Calculated properties

With PBE0-D3(BJ)//ωB97X-D3(BJ), we obtain for vapor-phase CH2FCH=CH2 splitting into neutral CHFCHCH2 and H fragments (parent molecule: 3-fluoropropene) (remark: not checked against measurements) a bond cleavage energy at 0 K of 3.33 eV.
Calculations on SbO(OH) → Sb(OH) + O (gas phase) with r2SCAN-D4//ωB97X-D3(BJ) (remark: not checked against measurements) yield a bond cleavage energy at 0 K of 4.85 eV.
With PBE0-D3(BJ)//ωB97X-D3(BJ), we obtain for the gas-phase dissociation SeH(OtBu) → Se(OtBu) + H (remark: not checked against measurements) a bond cleavage energy at 0 K of 2.84 eV.
Calculations on the gas-phase dissociation SO2F → SOF + O with B2GP-PLYP-D3(BJ)//ωB97X-D3(BJ) (remark: not checked against measurements) yield a bond cleavage energy at 0 K of 3.56 eV.
With r2SCAN-D4//ωB97X-D3(BJ), we obtain for vapor-phase YCl3(PH3) splitting into neutral YCl3 and PH3 fragments (remark: not checked against measurements) a bond cleavage energy at 0 K of 0.84 eV.
Calculations on vapor-phase FeBr(CO)4 splitting into neutral FeBr(CO)3 and CO fragments with ωB97M-V//ωB97X-D3(BJ) (remark: not checked against measurements; a ground state's spin is unsure) yield a bond cleavage energy at 0 K of 0.89 eV.
Calculations on CH3CHF2 → CH3CF2 + H (gas phase) (parent molecule: 1,1-difluoroethane) with B2GP-PLYP-D3(BJ)//ωB97X-D3(BJ) (remark: not checked against measurements) yield a bond cleavage energy at 0 K of 4.18 eV.
Calculations on the gas-phase dissociation TaBr → Ta + Br with CCSD(T)//ωB97X-D3(BJ) (remark: not checked against measurements; includes a large, rough spin-orbit shift; a ground state's spin is unsure; an atom's spin-orbit lowering may be too small) yield a bond cleavage energy at 0 K of 3.56 eV.
With B2GP-PLYP-D3(BJ)//ωB97X-D3(BJ), we obtain for the gas-phase dissociation TiF4(NCMe) → TiF4 + MeCN (NCMe: acetonitrile) (remark: not checked against measurements) a bond cleavage energy at 0 K of 0.55 eV.
Calculations on TaCl4Br → TaCl4 + Br (gas phase) with B2GP-PLYP-D3(BJ)//ωB97X-D3(BJ) (remark: not checked against measurements) yield a bond cleavage energy at 0 K of 3.11 eV.
Calculations on the gas-phase dissociation AsH2(NMe2) → AsH(NMe2) + H with B2GP-PLYP-D3(BJ)//ωB97X-D3(BJ) (remark: not checked against measurements) yield a bond cleavage energy at 0 K of 2.76 eV.
With PBE0-D3(BJ)//ωB97X-D3(BJ), we obtain for the gas-phase dissociation MoCpH(CO) → MoH(CO) + Cp (remark: not checked against measurements) a bond cleavage energy at 0 K of 3.90 eV.
With PBE0-D3(BJ)//ωB97X-D3(BJ), we obtain for the gas-phase dissociation InMe2(NMe2) → InMe2 + NMe2 (remark: not checked against measurements) a bond cleavage energy at 0 K of 2.54 eV.
Calculations on the gas-phase dissociation GeH3(SMe) → GeH3 + SMe with PBE0-D3(BJ)//ωB97X-D3(BJ) (remark: not checked against measurements) yield a bond cleavage energy at 0 K of 3.09 eV.
With ωB97M-V//ωB97X-D3(BJ), we obtain for the gas-phase dissociation Ru(allyl)Br(CO)3 → Ru(allyl)Br(CO)2 + CO (remark: not checked against measurements) a bond cleavage energy at 0 K of 1.43 eV.
Calculations on NI2 → NI + I (gas phase) with B2GP-PLYP-D3(BJ)//ωB97X-D3(BJ) (remark: not checked against measurements) yield a bond cleavage energy at 0 K of 1.27 eV.